Calculated properties

At the HSE06 level, the Ge-vacancy pair (Ge_Ga–V_N) in wurtzite GaN (charge +1, spin 1/2, about C3v symmetry, nucleus: N with 1 Ge at 1.92 Å and 3 Ga at 1.97 Å, 1.92 Å from the atom with the most spin, mean of 3 alike) shows a principal ¹⁴N hyperfine value (smallest in size) of 20.3 MHz, a principal ¹⁴N hyperfine value (middle in size) of 20.4 MHz, a principal ¹⁴N hyperfine value (largest in size) of 30.3 MHz and a core-polarization part of the isotropic ¹⁴N hyperfine coupling of -2.90 MHz.
According to LC-ωPBE-D3(BJ)/SMD//B3LYP-D4, the aqueous cleavage of the Si-N bond of Si(SiH3)2(NH2)-NHSiH3 (a cluster model of silicon-rich nitride) by water (associative pathway in pure water, 3 extra explicit H2O) (remark: this method missed its lab check; the change with temperature is unreliable; ωB97M-V's Si-N barriers are far below those from measured etch rates) has a log10 of the Eyring rate per bond in s⁻¹ (80 °C, in pure water) of 0.7 and a log10 of the Eyring rate per bond in s⁻¹ (160 °C, in pure water) of 1.3.
According to r²SCAN ΔSCF on r²SCAN+rVV10 geometries, a surface O atom (bonded to Si, and to Si of the adsorbate; 0.3 Å below the adsorbate-free surface's top heavy atom) beside the adsorbed product of the step O-SiH2Me* + O3 → O-SiHMe(OOOH)* (earlier: SiH3Me binds at O-H and loses H as H2) on (101)-oriented α-cristobalite SiO2 with a single-silanol surface concentration of 4.9 × 10¹⁴ cm⁻² (surface concentration Γ = 0.61 nm⁻²) (remark: its lab check passed, but had no case like this; the product may have lower forms) has a core-level O 1s binding energy (from the vacuum level of the adsorbate-free surface, calibrated to one measured line) of 537.86 eV, a core-level O 1s binding-energy shift (relative to the substrate's own line) of -0.11 eV, an initial-state part of the O 1s shift (relative to the substrate's own line) of -0.06 eV and a final-state (screening) part of the O 1s shift (relative to the substrate's own line) of -0.05 eV.
According to DD-r²SCAN, interstitial vanadium diffusion in α-quartz GeO2 (P3121, no. 152) (path: the lowest for long-range travel along one line, charge +2) (remark: not checked against measurements) has a migration barrier of 0.38 eV.
According to r²SCAN+rVV10 on rescaled rev-vdW-DF2 geometries, H in a subsurface interstitial site of TiN(100) (areal hydrogen concentration 1.4 nm⁻², lowest-energy configuration with the atom in the first 2.15 Å below the surface) (remark: the same calculation in rev-vdW-DF2 missed its lab check on pure metals) has an absorption energy (H taken from gaseous ½ H2, negative if exothermic) of 2.14 eV.
At the r²SCAN (VASP) level, Ga on Al's site at the coherent twin boundary on (111) in Al3Sc (Pm-3m) (a mirror twin) shows a relaxation volume (far from the fault) of -0.2 Å³.
At the optB86b-vdW on r²SCAN geometries level, La on Nb's site in NbB2 (P6/mmm) (remark: not checked against measurements) shows a solution energy (against bulk La and bulk Nb) of 3.57 eV.
At the r²SCAN+rVV10 level, a polar Pca2_1 Hf0.5Zr0.5O2(001) slab between the (0001) faces of two zirconium electrodes shorted together (8 cation planes thick, ordered alloy, hcp Zr strained to fit the film, abrupt single-domain model, polarization counted from cubic fluorite, polarized from bottom to top, with one O moved from the film's outermost layer into the electrode at the top interface, one per 79 Å², neutral cell) (remark: not checked against measurements; the electrode is strained by up to 6.6%; an electrode reconstructed) shows a number of electrons that the defect gives the bottom electrode's own atoms (Bader) of -0.02, a number of electrons that the defect gives the top electrode's own atoms (Bader) of -0.99, a Bader charge of the moved O of -1.49 e and a depth of the moved O past the electrode's first metal plane of 1.06 Å.
According to HSE06, a Hf substitutional on In in ordered In0.5Al0.5P (P-4m2, no. 115) has a distance from the Hf atom to its nearest neighbour, P (charge +1) of 2.51 Å, a displacement of the Hf atom from the lattice site (charge +1) of 0.02 Å, a distance from the Hf atom to its nearest neighbour, P (charge 0) of 2.52 Å and a displacement of the Hf atom from the lattice site (charge 0) of 0.02 Å.
At the HSE06 level, P-on-In substitution close to the interface of a pseudomorphic In0.5Ga0.5As layer on InP(001) (6.8 Å inside the InP layer from interface no. 1, 4-fold P coordination) (remark: one site in one model; one charge is only metastable; this method missed its lab check) shows a transition level above valence band of InP (0/-1) of 1.73 eV and a transition level below conduction band of InP (0/-1) of -0.41 eV.
According to HSE06, a Co substitutional on Cd in ordered Mg0.75Cd0.25Te (P-43m, no. 215) (ordered phase of the alloy) (remark: this method missed its lab check on levels) has a zero phonon line (hole capture at charge -1) of 2.29 eV, a relaxation energy (hole capture at charge -1) of 0.20 eV, a mean phonon energy (hole capture at charge -1) of 30 meV, a lower bound on the Huang Rhys factor (hole capture at charge -1) of 6.6, a classical barrier to nonradiative capture (hole capture at charge -1) of 5.53 eV and an emission peak if radiative (hole capture at charge -1) of 2.09 eV.
At the HSE06 ΔSCF on r²SCAN geometries level, a Zn atom (with a share of the trapped electrons; neighbours O at 1.92, 1.93 and 1.98 Å; nearest metal Ga at 2.32 Å; 4.32 Å from the defect) at interstitial H (charge -1; as a hydroxyl; nearest metals In at 2.6 Å, Ga at 2.8 Å, In at 2.9 Å, Ga at 3.0 Å and In at 3.1 Å) in amorphous multicomponent oxide with In, Ga and Zn cations in a mole ratio of 2:3:1 (remark: not checked against measurements; a learned potential made the glass; metals trap two of the electrons, and in HSE06 such forms are almost never as stable as charge +1; includes a lasting rearrangement of the glass; without the cell's charged background, about 0.2 eV higher per unit of positive charge) shows a core-level Zn 2p binding-energy shift (relative to its element's mean in the defect-free film) of -0.74 eV.
At the detailed balance with unit sticking on r²SCAN+rVV10//rev-vdW-DF2 level, Al(C2H5)2Br adsorbed on Al-terminated D023-ZrAl3(110) (remark: the same calculation in rev-vdW-DF2 missed its lab check on binding energies; some starts fell apart, so it may be short-lived) shows a log10 of the desorption rate constant in s⁻¹ (200 °C) of -1.0, a log10 of the desorption rate constant in s⁻¹ (300 °C) of 2.2 and a log10 of the desorption rate constant in s⁻¹ (400 °C) of 4.5.
At the PBEsol level, polar Pca2₁ ZrO2 containing La on 6.25% of cation sites together with compensating O-site vacancies on 1.56% of O sites (epitaxial constraint: polar phase (001), biaxial strain +1%, orientation of lowest energy for this phase, 1 SQS, Zr30La2O63) (remark: not checked against measurements) shows an energy relative to the polar Pca21 film of -4.9 meV per formula unit.
According to harmonic transition-state theory on RPBE//rev-vdW-DF2, the formation of Al(CH3)2* and Cl* from Al(CH3)2Cl* on the Al/Ni-terminated NiAl(110) slab with CH2CHCH2 preadsorbed at a surface density of 3.2 nm⁻² (in-plane cell area 0.94 nm²) (remark: the saddle has no imaginary mode on a rigid slab; may be too fast, as any rise to the separated fragments isn't counted) has a log10 of the reaction probability per collision from the gas (300 °C, if the layer doesn't block it) of -17.3.
According to r²SCAN on r²SCAN+rVV10 geometries, a free-standing (010) film of 2 cation layers cut from polar orthorhombic (Pca21) HfO2 (polar axis c, with 2 H2O taken up on each face per 26 Å² cell) (remark: the same calculation in r2SCAN+rVV10 missed its lab check) has a surface energy (mean of both faces, relative to the crystal and free H2O at 0 K) of -0.2 J/m2.